## MgCoZn11 (C2/m)
r²SCAN results
mean net atomic charge of Mg from Bader analysis: 1.62 e
mean net atomic charge of Co from Bader analysis: -0.42 e
mean net atomic charge of Zn from Bader analysis: -0.11 e

## Nb₂PdSn (#11), Mössbauer hyperfine parameters of 119Sn
r²SCAN results
isomeric shift of Sn referred to CaSnO₃ or SnO₂: 1.78 mm/s
Sn Mössbauer ΔE_Q: 1.18 mm/s
V_zz at the Sn nucleus: -13.6 ×10²¹ V/m²
(V_xx − V_yy)/V_zz at the Sn site: 0.52

## Cl₄MgMn (#166)
r2SCAN+U+rVV10 results
opposite-spin valence band edge below the VBM: 1.03 eV
onset of opposite-spin states above the bottom of the conduction band: 0.92 eV

## VFe6Al5 (C2/m)
r²SCAN results
mean net atomic charge of V from Bader analysis: 0.93 e
mean net atomic charge of Fe from Bader analysis: -1.51 e
mean net atomic charge of Al from Bader analysis: 1.63 e

## ZrNbIr6 (P4/mmm)
r²SCAN results
shear modulus: 195 GPa
Young's modulus of elasticity: 485 GPa
transverse contraction ratio: 0.24
mass density: 18.3 g/cc
hydrostatic bulk modulus: 313 GPa
universal elastic anisotropy index: 0.34

## GePd₂ (#62)
r²SCAN results
volume: 15.2 Å³ per atom

## KLi2RhF6 (C2/c)
r2SCAN + SOC results
valence-band spin splitting: 0.00 meV
spin-splitting coefficient α_VB: 0.00 eV Å
conduction-band spin splitting Δ_c: 0.00 meV
conduction-band spin-splitting coefficient α: 0.00 eV Å

## Mg₂Pd₃Sr (#191)
r²SCAN results
resistivity–mean free path product along the worst axis: 22.2 ×10⁻¹⁶ Ω m²

## CaZn₁₂ (#139)
r²SCAN results
N_3d(E_F) of Ca in states/(eV·Ca atom): 0.55
N_3d(E_F) of Zn in states/(eV·Zn atom): 0.006

## GeNiSe₃ (#12)
r2SCAN+rVV10 results
volume: 23.3 Å³ per atom

## IrNi₂Ti₃ (#65)
r²SCAN results
V_zz at the Ni nucleus: -0.57 ×10²¹ V/m²
(V_xx − V_yy)/V_zz at the Ni site: 0.69
Ni quadrupolar coupling constant C_Q (absolute value): 2.23 MHz
highest nuclear quadrupole resonance frequency of nickel: 1.20 MHz

## C₂H₇FeO₈P (#14)
r2SCAN+U+rVV10 results
P 3p orbital occupancy per atom: 1.3
VBM-referenced center of mass of the occupied P 3p partial DOS: -7.11 eV
O 2p orbital occupancy per atom: 4.9
VBM-referenced center of mass of the occupied O 2p partial DOS: -5.25 eV

## K₂Mg(SO₄)₂·6H₂O (#14)
r²SCAN results
electron band mass: 0.54 m₀

## Cu₂Ga₂Mn₄N (#123)
r²SCAN results
V_zz at the Cu nucleus: -2.29 ×10²¹ V/m²
(V_xx − V_yy)/V_zz at the Cu site: 0.34
Cu quadrupolar coupling constant C_Q (absolute value): 12.2 MHz
highest nuclear quadrupole resonance frequency of copper: 6.20 MHz
V_zz at the Ga nucleus: 3.03 ×10²¹ V/m²
(V_xx − V_yy)/V_zz at the Ga site: 0.54

## BiCuO₂ (#12)
r²SCAN results
shear modulus: 16.2 GPa
Young's modulus of elasticity: 44.2 GPa
transverse contraction ratio: 0.36
mass density: 7.35 g/cc
hydrostatic bulk modulus: 50.3 GPa
universal elastic anisotropy index: 5.4

## CaP₂Sn₂ (#194)
r2SCAN+rVV10 results
calculated smallest direct band-gap energy E_g,dir: 1.42 eV
calculated energy gap including spin-orbit interaction: 0.56 eV